Calculated properties

InSb (P3m1), Ir substituting for In, 1 in 18
functional: r2SCAN+D3(BJ)-ATM
remark: doubtful: it includes the strain energy of another functional's geometry
substitution energy: 1.8 eV

NiWO4 (C2/m), Ga substituting for Ni (site 2 of 2), 1 in 4
functional: GGA-PBEsol
substitution energy: -1.8 eV

Pt4In (No. 15), Cd-for-In substitution (CdIn), substituted fraction x = 1/6
functional: r2SCAN+SOC
remark: doubtful: it includes the strain energy of another functional's geometry
substitution energy: 0.6 eV

Ba3SrTa2O9 (P-3m1), Zn substituting for Ta, 1 in 4
functional: r2SCAN+rVV10
substitution energy: 11.5 eV

Cs2Pt3Se4 (No. 69), Br-for-Se substitution (BrSe), substituted fraction x = 1/16
functional: SevenNet-l3i5 (machine-learned potential)
substitution energy: 0.4 eV

In2Al4AsSb5 (No. 1), Zn-for-In substitution (ZnIn) (next to 1 As and 3 Sb), substituted fraction x = 1/4
functional: HSE
remark: doubtful: it includes the strain energy of another functional's geometry
substitution energy: 0.6 eV

HfSe3 (P21/m), Au substituting for Se (site 1 of 3), 1 in 24
functional: r²SCAN
remark: doubtful: it includes the strain energy of another functional's geometry
substitution energy: 1.1 eV

HfZr3Al2C2 (No. 156), N-for-C substitution (NC) (next to 6 Zr), substituted fraction x = 1/8
functional: HSE
remark: doubtful: it includes the strain energy of another functional's geometry
substitution energy: -1.9 eV

Al2MnWO8 (No. 65), Ga-for-Al substitution (GaAl), substituted fraction x = 1/4
functional: HSE
remark: doubtful: it includes the strain energy of another functional's geometry
substitution energy: 3.1 eV

MgZrIrCo (No. 216), Pt-for-Co substitution (PtCo), substituted fraction x = 1/8
functional: HSE
remark: doubtful: it includes the strain energy of another functional's geometry
substitution energy: -6.5 eV

Pb3Cd5S6Te2 (No. 8), Se-for-S substitution (SeS) (site 2 of 6), substituted fraction x = 1/12
functional: rev-vdW-DF2
remark: doubtful: it includes the strain energy of another functional's geometry
substitution energy: 0.3 eV

MoRu3Si2 (No. 123), Co-for-Ru substitution (CoRu) (13-fold site), substituted fraction x = 1/12
functional: MACE-MPA-0 (machine-learned potential)
substitution energy: 0.4 eV

WPO5 (No. 15), F-for-O substitution (FO) (site 2 of 3), substituted fraction x = 1/20
functional: WC
remark: doubtful: it includes the strain energy of another functional's geometry
substitution energy: 1.2 eV

KSnFI2 (No. 11), Br-for-I substitution (BrI) (5-fold site), substituted fraction x = 1/12
functional: HSE06+D3(BJ)
remark: doubtful: it includes the strain energy of another functional's geometry
substitution energy: -0.3 eV

Bi3TeS2 (No. 164), P-for-S substitution (PS) (6-fold site), substituted fraction x = 1/12
functional: r2SCAN+D3(BJ)
substitution energy: 1.4 eV

MgBi2O6 (P42/mnm), Co substituting for Bi, 1 in 8
functional: r2SCAN-L
remark: doubtful: it includes the strain energy of another functional's geometry
substitution energy: 1.7 eV